Computed values

Formula	System	Theory	Remark	Result
an O vacancy near the interface of HfO2/SiO2 on Si(001)	4.6 Å into the amorphous HfO2 from interface 3, the second interface of SiO2 with HfO2, at a site bonded to 3 Hf	HSE06 hybrid DFT	one site in one model; this method missed its lab check	Fermi-contact term A_iso for Hf-177, atom of highest spin density, q = +1 365.5 MHz
near-interface interstitial H atom in the HfO2-on-GaN(0001) stack	depth 4.6 Å in amorphous HfO2 from interface 2 (N-polar (000-1) GaN/a-HfO2), q = +1: bonded to 1 O, q = -1: bonded to 3 Hf	HSE06 hybrid DFT	one site in one model; the H stays a proton, with its electrons on the stack's own atoms; this method missed its lab check	Fermi-contact term A_iso for Hf-177, atom of highest spin density, q = 0 99.5 MHz